According to DD-r²SCAN + one-dimensional multiphonon theory with HSE06 coupling, the Li-S pair (Li$_{\mathrm{i}}$–S$_{\mathrm{O}}$) in low quartz (SiO$_2$) (total magnetization (μB): 1 for q = 0, 0 for q = -1) (remark: one charge is never the lowest (negative U); depends on where the coupling is taken; such values missed their lab check badly, and real capture can be far faster) has a direct multiphonon capture cross-section at 300 K (electron capture at charge 0) of 4e-17 cm². According to HSE06 + one-dimensional multiphonon theory, interstitial H next to interstitial O in bixbyite In2O3 (Ia-3) (net spin 1 μB at charge +2 and 0 μB at charge +1, in a metastable form at charge +1) (remark: the pair isn't bound at some charges; other routes probably dominate; such values missed their lab check badly, and real capture can be far faster) has a direct multiphonon capture cross-section at 300 K (electron capture at charge +2) of 2.4e-15 cm², a direct multiphonon capture cross-section at 150 K (electron capture at charge +2) of 3.6e-15 cm², a direct multiphonon capture cross-section at 450 K (electron capture at charge +2) of 1.9e-15 cm², a direct multiphonon capture coefficient at 300 K (electron capture at charge +2) of 6.1e-08 cm³/s and an activation energy of the capture cross-section near 300 K (electron capture at charge +2) of -0.01 eV. At the HISS + one-dimensional multiphonon theory with HSE06 coupling level, the H-Y pair (H$_{\mathrm{i}}$–Y$_{\mathrm{Zr}}$) in ordered Hf$_{0.5}$Zr$_{0.5}$O$_2$ (Pc) (spin-polarized, total moment 1 μB at charge state +1 and 0 μB at charge state 0, not the lowest-energy structure but a metastable one at charge state 0) (remark: the same atoms are lower as another defect; the carrier changes its orbital on the way; the host also self-traps holes; from an extrapolated curve; near or past the s-wave limit, so it only shows fast capture; such values missed their lab check badly, and real capture can be far faster) shows a direct multiphonon capture cross-section at 300 K (hole capture at charge 0) of 2e-14 cm². At the r²SCAN + one-dimensional multiphonon theory with HSE06 coupling level, a C-for-O substitution (C$_{\mathrm{O}}$) in HfO$_2$ (Pca2$_1$) (at the O site with 4 Hf neighbors (average distance 2.18 Å), spin moment 0 μB in the +4 charge state and 1 μB in the +3 charge state, with the +3 charge state in a metastable structure) (remark: it has rearranged away from the named sites; from an extrapolated curve; near or past the s-wave limit, so it only shows fast capture; such values missed their lab check badly, and real capture can be far faster) shows a direct multiphonon capture cross-section at 300 K (electron capture at charge +4) of 7.6e-13 cm². According to HSE06 + one-dimensional multiphonon theory, a Pt-for-Zr substitution (Pt$_{\mathrm{Zr}}$) in monoclinic ZrO$_2$ (P2$_1$/c) (total magnetization (μB): 1 for q = +1, 0 for q = 0) (remark: the host also self-traps holes; near or past the s-wave limit, so it only shows fast capture; such values missed their lab check badly, and real capture can be far faster) has a direct multiphonon capture cross-section at 300 K (hole capture at charge 0) of 2.4e-14 cm², a direct multiphonon capture cross-section at 150 K (hole capture at charge 0) of 3.6e-14 cm², a direct multiphonon capture cross-section at 450 K (hole capture at charge 0) of 1.8e-14 cm², a direct multiphonon capture coefficient at 300 K (hole capture at charge 0) of 1.5e-07 cm³/s and an activation energy of the capture cross-section near 300 K (hole capture at charge 0) of -0.02 eV. According to DD-r²SCAN + one-dimensional multiphonon theory with HSE06 coupling, the Mg-Li pair (Mg$_{\mathrm{Ga}}$–Li$_{\mathrm{Ga}}$) in GaN (total magnetization (μB): 1 for q = -2, 0 for q = -3) (remark: the pair isn't bound at some charges; from an extrapolated curve; other routes probably dominate; such values missed their lab check badly, and real capture can be far faster) has a direct multiphonon capture cross-section at 300 K (hole capture at charge -3) of 2.7e-21 cm². According to DD-r²SCAN + one-dimensional multiphonon theory with HSE06 coupling, the P-P pair (P$_{\mathrm{Si}}$–P$_{\mathrm{C}}$) in 4H-SiC (P6$_3$mc) (C_h–Si_k site pair, total magnetization 1 μ_B (q = +1) and 0 μ_B (q = 0)) (remark: one charge is never the lowest (negative U); from an extrapolated curve; depends on where the coupling is taken; such values missed their lab check badly, and real capture can be far faster) has a direct multiphonon capture cross-section at 300 K (hole capture at charge 0) of 7.9e-24 cm². At the HSE06 + one-dimensional multiphonon theory level, a Ca-for-Y substitution (Ca$_{\mathrm{Y}}$) in C-type Y$_2$O$_3$ (6-fold O-coordinated Y site, mean distance 2.28 Å, total magnetic moment 2 μB for q = +1 and 1 μB for q = 0) (remark: the same atoms are lower as another defect; the carrier changes its orbital on the way; the host also self-traps holes; from an extrapolated curve; such values missed their lab check badly, and real capture can be far faster) shows a direct multiphonon capture cross-section at 300 K (hole capture at charge 0) of 1.4e-16 cm², a direct multiphonon capture cross-section at 150 K (hole capture at charge 0) of 4.8e-17 cm², a direct multiphonon capture cross-section at 450 K (hole capture at charge 0) of 2.6e-16 cm², a direct multiphonon capture coefficient at 300 K (hole capture at charge 0) of 9.8e-10 cm³/s and an activation energy of the capture cross-section near 300 K (hole capture at charge 0) of 0.04 eV. According to r²SCAN + one-dimensional multiphonon theory with HSE06 coupling, a Pd-for-Ti substitution (Pd$_{\mathrm{Ti}}$) in rutile TiO$_2$ (total magnetization (μB): 0 for q = 0, 1 for q = -1) (remark: depends on the cell's size; the host also self-traps holes; other routes probably dominate; such values missed their lab check badly, and real capture can be far faster) has a direct multiphonon capture cross-section at 300 K (hole capture at charge -1) of 1.2e-19 cm². According to r²SCAN + one-dimensional multiphonon theory with HSE06 coupling, Sr on Ga's site in β-Ga2O3 (C2/m) (on the Ga site with 6 O neighbours at a mean 2.00 Å, net spin 1 μB at charge 0 and 0 μB at charge -1) (remark: the same atoms are lower as another defect; such values missed their lab check badly, and real capture can be far faster) has a direct multiphonon capture cross-section at 300 K (electron capture at charge 0) of 8.9e-22 cm². According to HSE06 + one-dimensional multiphonon theory, a vacancy of Si next to interstitial H in β-Si3N4 (P63/m) (net spin 0 μB at charge -1 and 1 μB at charge -2, in a metastable form at charge -2) (remark: a lower electronic state was found; one charge is never the lowest (negative U); one vibration describes it poorly; near or past the s-wave limit, so it only shows fast capture; such values missed their lab check badly, and real capture can be far faster) has a direct multiphonon capture cross-section at 300 K (hole capture at charge -2) of 1.6e-13 cm², a direct multiphonon capture cross-section at 150 K (hole capture at charge -2) of 3.2e-13 cm², a direct multiphonon capture cross-section at 450 K (hole capture at charge -2) of 1.1e-13 cm², a direct multiphonon capture coefficient at 300 K (hole capture at charge -2) of 1.9e-06 cm³/s and an activation energy of the capture cross-section near 300 K (hole capture at charge -2) of -0.03 eV. According to HSE06 + one-dimensional multiphonon theory, the W-Sn pair (W$_{\mathrm{In}}$–Sn$_{\mathrm{In}}$) in InGaZnO$_4$ (P2/m) (ordered cation sublattice, on the In site of 6 O neighbours (2.19 Å mean bond length) and the In site of 6 O neighbours (2.19 Å mean bond length), net spin 1 μB at +3, 2 μB at +2, in a metastable state at +3) (remark: the pair isn't bound at some charges; such values missed their lab check badly, and real capture can be far faster) has a direct multiphonon capture cross-section at 300 K (electron capture at charge +3) of 3.4e-14 cm², a direct multiphonon capture cross-section at 150 K (electron capture at charge +3) of 7.5e-14 cm², a direct multiphonon capture cross-section at 450 K (electron capture at charge +3) of 2e-14 cm², a direct multiphonon capture coefficient at 300 K (electron capture at charge +3) of 7.9e-07 cm³/s and an activation energy of the capture cross-section near 300 K (electron capture at charge +3) of -0.03 eV.